TiTaGe [P-62m] by rSCAN (remark: doubtful: it includes the strain energy of another functional's geometry) → ΔH_f -0.5 eV per atom
SrY2Te4 [P2/m], neutral yttrium vacancy defect (site 1 of 2), supercell size: 28 atoms by mBEEF (remark: doubtful) → net spin magnetization integrated over the cell 1.006 Bohr magnetons, largest on-site spin moment 0.113 Bohr magnetons
ScAl2Si2 (0001) [P-3m1], 18.5 Å thick layer by EV93 → average DOS within approximately ±0.2 eV of the Fermi level 0.427 states/eV per atom
Pt3Cu4 (001) [C2/m], 12.2 Å thick layer by r2SCAN → average DOS within approximately ±0.2 eV of the Fermi level 0.493 states/eV per atom
NiBi2 (110) [Pa-3], 4.6 Å thick layer by vdW-DF3-opt1 → E_vac − E_F 4.3 eV
Y5PtAu4 (101) [P4/mmm], 13.9 Å thick layer by r2SCAN → surface formation energy 1.3 J/m2
Sn3GeO8 [Immm], (010) surface, 9.9 Å film by LDA → valence band maximum below the vacuum level 7.4 eV
ordered Ge0.5625Si0.4375 [Pmm2], neutral silicon vacancy defect (site 4 of 7), in the germanium-rich limit, using a cell of 32 atoms by PBEsol → E_form 2.5 eV
Nb3Au [Pm-3n], Mn substituting for Nb, 1 in 24 by HSE06 → average DOS within approximately ±0.4 eV of the Fermi level 0.753 states/eV per atom, spin polarisation of the electronic states near the Fermi level 14.64 %, net spin magnetization integrated over the cell 10.92 Bohr magnetons, largest on-site spin moment 4.202 Bohr magnetons
Pt9Pd2Au [P4/mmm], Zn substituting for Pt (site 3 of 4), 1 in 36 by HISS → average DOS within approximately ±0.4 eV of the Fermi level 0.843 states/eV per atom
MnCoB2 (010) [Pmc2_1], 4.0 Å thick layer by PBEsol (remark: doubtful) → spin polarisation of the electronic states near the Fermi level -21.44 %
La2GeMoO8 [I-4] by HSE06 → calculated largest gap near E_F 3.919 eV, calculated highest occupied to lowest unoccupied eigenvalue gap 3.919 eV